Crystal & Space group & Case & Method & Remark & Result \\
\hline
Li₂NbAsO₆ & R3 & W_Nb, 1 out of 4 & PBEsol & - & lattice parameter a 5.064 Å; length of lattice vector c 14.03 Å; average distance from the dopant site to its 6 nearest neighbors 1.951 Å; volumetric strain based on volume per atom 0.964 % \\
ordered CuIn₀.₅Ga₀.₅Te₂ & I-4 & Inᵢ⁰, 32 atoms per supercell & PBEsol & - & maximum displacement of a host atom from its unrelaxed position 2.661 Å \\
LiNi₂Tl & P6₃/mmc & Ag_Li, 1 out of 6 & PBEsol & - & lattice parameter a 4.205 Å; length of lattice vector c 7.503 Å; average distance from the dopant site to its 6 nearest neighbors 2.556 Å; volumetric strain based on volume per atom 1.447 % \\
beta-MoSi2 & P6222 & neutral Si vacancy, 27-atom cell, Mo-rich & optB88-vdW & doubtful: it includes the strain energy of another functional's geometry & formation energy E_f 0.67 eV \\